DFT results

[DFT-HSE06] CsRbZn2Sb2 (space group P-3m1), on the lattice of CsRbZn2As2: calculated bandgap energy = 0.61 eV
[BLYP] SrNiGaGe2 (space group I4mm): calculated bandgap energy = 0.00 eV
[HISS] InAl3P4 (space group Pmm2), on the lattice of InAl3As4: calculated bandgap energy = 2.64 eV
[DFT-PBEsol] 15R-silicon carbide (space group R3m, No. 160), +1.6% [11-20] uniaxial strain, lateral dimensions fixed: calculated bandgap energy = 1.71 eV [measured: unstrained SiC (15R, R3m): band gap 3.0 eV (indirect)]
[DFT-HSE06] CaLa2Mg (space group P4mm): calculated bandgap energy = 0.00 eV
[DFT-r2SCAN] ScInSe2 (space group R-3m, No. 166): calculated bandgap energy = 0.38 eV
[DFT-HSE06] TiCuAl6 (space group P4/mmm, No. 123): calculated bandgap energy = 0.00 eV
[DFT (LDA)] magnesium orthosilicate (Mg2SiO4) (space group I-42d, No. 122), pressure: 1.5 GPa: calculated bandgap energy = 4.99 eV [measured: Mg2SiO4 (forsterite, Pnma) at ambient pressure: band gap 8.8 eV (298 K, approximate value)]
[SOGGA] Hg2Mg4S3Se3 (space group P3m1): calculated bandgap energy = 0.81 eV
[optB88-vdW] Al2Se5 (space group C2/m), -2% uniaxial strain along [010]: calculated bandgap energy = 1.30 eV
[DFT-HSE06] Li3RhO4 (space group Cmmm, No. 65), +1% isotropic strain within the (010) plane: calculated bandgap energy = 2.17 eV
[DFT-HSE06] NaSnAlF6 (space group P1, No. 1): calculated bandgap energy = 5.69 eV
[MS1] Zn2STe (space group C2): calculated bandgap energy = 1.33 eV [measured: ZnS0.5Te0.5 (alloy): band gap 2.36 eV]
[DFT-HSE06] Ti2NbMo3 (space group Pm): calculated bandgap energy = 0.00 eV
[PBEsol+DMFT] MnNi2Zn4 (space group R-3m): calculated bandgap energy = 0.00 eV
[WC] Ca2CdO3 (space group P-3m1, No. 164): calculated bandgap energy = 2.32 eV
[DFT-HSE06] MgHgZn2Te4 (space group P3m1, No. 156): calculated bandgap energy = 1.30 eV
[DFT-HSE06] Cs3PS3 (space group R3m, No. 160), +1.5% [1-100] uniaxial strain, lateral dimensions fixed: calculated bandgap energy = 3.29 eV
[evGW@r2SCAN] Ti3GeO8 (space group Pmmm, No. 47): calculated bandgap energy = 3.76 eV
[HSE12s] VPb2Br6 (space group C2/m, No. 12): calculated bandgap energy = 3.08 eV
[DFT-HSE06] TiAl3 (space group P-1): calculated bandgap energy = 0.00 eV [measured: TiAl3 (phase not stated): band gap 0 eV (metallic, no gap)]
[DFT-PBEsol] Sr2Hf3O8 (space group C2/m, No. 12), pressure: 3 GPa: calculated bandgap energy = 4.22 eV
[DFT-HSE06] Ni2AuZn3 (space group P4/mmm), on the lattice of Ni2AuCu3: calculated bandgap energy = 0.00 eV
[WC] Cs2PdSe2 (space group Immm, No. 71): calculated bandgap energy = 0.80 eV
[r2SCAN0] GaAl3PAs3 (space group Cm, No. 8), -0.5% isotropic strain within the (010) plane: calculated bandgap energy = 2.92 eV
[HISS] CdHOF (space group Pmn21, No. 31): calculated bandgap energy = 4.75 eV
[DFT-HSE06] Ba2MgF6 (space group I4/mmm), +1.5% biaxial strain in the (001) plane: calculated bandgap energy = 9.07 eV
[DFT (LDA)] sulfur trioxide (SO3) (space group P21/c, No. 14), +2% isotropic strain within the (010) plane: calculated bandgap energy = 5.51 eV
[DFT-PBEsol] SrPbFeNbO6 (space group F-43m) (remark: not the ground state): calculated bandgap energy = 0.00 eV
[DFT-r2SCAN] NiCN2 (space group P-6m2), at 16 GPa: calculated bandgap energy = 0.89 eV
[DFT-r2SCAN] Pt3Pd3Ag3In2Ga (space group Cmm2): calculated bandgap energy = 0.00 eV
[DFT-r2SCAN] La2Al3Ge (space group P-6m2, No. 187): calculated bandgap energy = 0.00 eV